DFT results

vdW-DF-cx run on MnS (manganese sulfide) in Cmc2_1 finished: highest spin magnetic moment among all atomic sites = 4.079 μ_B; vs experiment: MnS (α, Fm-3m): ordered moment 5 μB (for Mn, low temperature, neutron diffraction)
PBEsol run on Ti3AlN4 in Pm-3m, on the lattice of Sc3AlN4 finished: highest spin magnetic moment among all atomic sites = 0.000 μ_B
PBE run on Ba2SnRuO6 in C2/m finished: highest spin magnetic moment among all atomic sites = 1.374 μ_B
PBEsol run on diaboleite (H4Pb2CuO4Cl2), (001) plane strained biaxially by +1% finished: highest spin magnetic moment among all atomic sites = 0.605 μ_B, energy relative to the unstrained structure = 0.688 meV/atom, average of the two in-plane principal stresses (tension taken as positive) = 0.948 GPa
r2SCAN run on MgFe5O8 in Imm2 finished: highest spin magnetic moment among all atomic sites = 4.070 μ_B
r2SCAN run on LiYMnO4 in Pnma finished: highest spin magnetic moment among all atomic sites = 2.670 μ_B
TPSS run on Ba2TiRuO6 in P4/mmm, (001) plane strained biaxially by -1% (remark: doubtful) finished: highest spin magnetic moment among all atomic sites = 0.703 μ_B
LDA (VWN) run on CrSnTe3 in R-3 finished: highest spin magnetic moment among all atomic sites = 3.009 μ_B
TASK run on MnZn3SeTe3 in Amm2, under 4 GPa pressure finished: highest spin magnetic moment among all atomic sites = 4.393 μ_B
optB86b-vdW+U run on hexagonal gadolinium oxide, uniaxial [1-100] strain of -3% finished: highest spin magnetic moment among all atomic sites = 6.841 μ_B
LDA run on Na4Mn4PAs3 in P4mm, +1.6% biaxial strain in the (100) plane, other dimensions held finished: highest spin magnetic moment among all atomic sites = 3.755 μ_B
optB88-vdW+U run on EuBi3 in P4/mmm finished: highest spin magnetic moment among all atomic sites = 6.741 μ_B
r2SCAN run on CaCo2B2O6 in I4cm finished: highest spin magnetic moment among all atomic sites = 2.610 μ_B
PBEsol run on thiospinel zinc thiochromite finished: highest spin magnetic moment among all atomic sites = 2.719 μ_B
PBEsol run on spinel magnesium thiochromite, constrained to the CdCr2S4 lattice finished: highest spin magnetic moment among all atomic sites = 2.904 μ_B
PBEsol+U run on Li2MnF6 (lithium hexafluoromanganate(IV)) in P-31c, uniaxial [0001] strain of +4.5% finished: highest spin magnetic moment among all atomic sites = 2.859 μ_B